At the optB88-vdW level, monoclinic Sr2Ca2Zn2P2BiSb in Cm shows a volume per atom of 27.3 A^3/atom.

At the MGGAC level, monoclinic CsNO2 in Cm (remark: doubtful) shows an electron effective mass m* of 6.22 m0.

According to SevenNet-0 (machine-learned potential), tetragonal AlFeLa2O6 in I4/m (+3% biaxial strain in the (001) plane) (remark: not the ground state) has a volume per atom of 12.2 A^3/atom.

At the HSE12 level, cubic Cu7Co in Fm-3m (remark: not the ground state; doubtful) shows a volume per atom of 12.1 A^3/atom.

At the r²SCAN level, rhombohedral Zn4Mg4S5Se3 in R3m shows a formation energy from the elements of -1.23 eV/atom.

At the PET-OMat-S (machine-learned potential) level, Mg2RhAl3 in P63/mmc shows an incompressibility of 93 GPa.

At the revPBE0 level, rhombohedral AgK2Rb3Sb2 in R-3m shows an arithmetic mean of the Voigt and Reuss shear moduli of 6.63 GPa, an aggregate Young's modulus Y (VRH) of 17.14 GPa, a c11 of 27.05 GPa, a c12 of 10.27 GPa, a c13 of 3.82 GPa and a c33 of 33.98 GPa.

According to SG4, cubic YbCsCl3 (+2.4% uniaxial strain along [110]) has a static relative permittivity of 10.1.

At the r²SCAN level, orthorhombic Mo4Ti3Ta in Pmmm (remark: doubtful) shows a λep of 1.901 and a mean free path of electrons at room temperature of 1.527 nm.

According to HSE06, trigonal MoTa4VC6 in P-3m1 has a calculated electronic band gap of 0.00 eV.

At the LDA (VWN) level, trigonal Nb4Zr2C3 in P-3m1 (on the lattice of Ti2Nb4C3) shows a D(E) averaged from about 0.2 eV below to about 0.2 eV above EF of 0.700 states/eV per atom.

According to PBEsol, tetragonal SnMnNa2S4 in I-4 (on the lattice of Na2MnSnSe4) has an average nearest-neighbor distance of 2.567 Å and an average S-site bond length (4 nearest neighbors) of 2.725 Å.